DFT results

Formula & Symmetry & measured & Theory & Lattice constant a [Å] & Lattice constant c [Å] & Density [g/cm³] & Mean distance to the nearest neighbour [Å] \\
\hline
Li3N & P6/mmm & a = 3.648, c = 3.875 Å (α), density 1.27 g/cm³ & GGA-PBEsol & 3.609 & 3.849 & 1.332 & 2.004 \\